{"compound": "Ni₂Te", "space_group": "Cmcm, #63", "system": "(010) biaxial strain, ε = +1%", "method": "r2SCAN meta-GGA", "DOS within ~0.2 eV of EF [states/eV per atom]": 1.069}
{"compound": "WRh", "space_group": "Pmma, #51", "system": "(010) biaxial strain, ε = +1.2%", "method": "HSE06 hybrid DFT", "remark": "without LO-TO splitting", "highest-frequency Γ mode without LO–TO splitting [cm-1]": 207}